DFT results

InGaZnO4 in the amorphous state, O atom (bonded to 2 In and 1 Ga; 1.80 Å from the defect) at interstitial H (charge +1; as a hydroxyl; nearest metals In at 2.5 Å, In at 2.7 Å, In at 2.7 Å, Ga at 2.7 Å and Ga at 2.8 Å) by r2SCAN (remark: not checked against measurements; a learned potential made the glass; without the cell's charged background, about 0.2 eV higher per unit of positive charge; with the core hole its sign may differ) -> initial-state O 1s binding-energy shift (relative to its element's mean in the defect-free film) 0.28 eV, initial-state O 1s binding-energy shift (relative to the same atom without the defect) 0.25 eV